DFT results

Zn2Ba2GeSi (P-6m2, No. 187) | DFT (r2SCAN) | DOS at the Fermi level 0.19 per eV per atom
Sn2IrCa8 (C2/m, No. 12) | DFT (r2SCAN) | DOS at the Fermi level 0.47 per eV per atom
Rh2Mg4La (P42/mnm, No. 136) | DFT (r2SCAN) | DOS at the Fermi level 0.36 per eV per atom
Zr2YP3 (Immm, No. 71) | DFT (r2SCAN) | DOS at the Fermi level 0.34 per eV per atom
Ca3Rh3Zn8 (Immm) | DFT (r2SCAN) | DOS at the Fermi level 0.39 per eV per atom
Al8Cr4Si3 (P-1, No. 2) | DFT (r2SCAN) | DOS at the Fermi level 0.22 per eV per atom
AlMg2Ca3 (Cmmm, No. 65) | DFT (r2SCAN) | DOS at the Fermi level 0.64 per eV per atom
Al4IrLa (Pmma, No. 51) | DFT (r2SCAN) | DOS at the Fermi level 0.16 per eV per atom
SrIrAs2 (Cmcm) | DFT (r2SCAN) | DOS at the Fermi level 0.40 per eV per atom
VMoB2 (Pmc21) | DFT (r2SCAN) | DOS at the Fermi level 0.48 per eV per atom
Al2Ni3Mn (P-3m1, No. 164) | DFT (r2SCAN) | DOS at the Fermi level 0.53 per eV per atom
GaRhNb14 (Cmmm, No. 65) | DFT (r2SCAN) | DOS at the Fermi level 0.87 per eV per atom
Ru4Mg17La2 (I-42m, No. 121) | DFT (r2SCAN) | DOS at the Fermi level 0.49 per eV per atom
Ga6CuAc (P4/mmm, No. 123) | DFT (r2SCAN) | DOS at the Fermi level 0.20 per eV per atom
SnZr2Y (Cmcm, No. 63) | DFT (r2SCAN) | DOS at the Fermi level 0.48 per eV per atom
Sn2Pt3Rh3 (Pmmm, No. 47) | DFT (r2SCAN) | DOS at the Fermi level 0.66 per eV per atom
AgPd6Rh (P4/mmm, No. 123) | DFT (r2SCAN) | DOS at the Fermi level 0.94 per eV per atom
ScRhPt6 (P4/mmm) | DFT (r2SCAN) | DOS at the Fermi level 0.97 per eV per atom
HfZrN (P3m1) | DFT (r2SCAN) | DOS at the Fermi level 0.82 per eV per atom
Sr5Au4Ge (P4/mmm) | DFT (r2SCAN) | DOS at the Fermi level 0.59 per eV per atom
AlZnV6 (Amm2, No. 38) | DFT (r2SCAN) | DOS at the Fermi level 0.74 per eV per atom
AlZr3Hf3Sb2 (P-62m, No. 189) | DFT (r2SCAN) | DOS at the Fermi level 0.31 per eV per atom
AgRuZrSc (P4mm, No. 99) | DFT (r2SCAN) | DOS at the Fermi level 0.85 per eV per atom
AuCu4Y5 (P4/mmm, No. 123) | DFT (r2SCAN) | DOS at the Fermi level 0.53 per eV per atom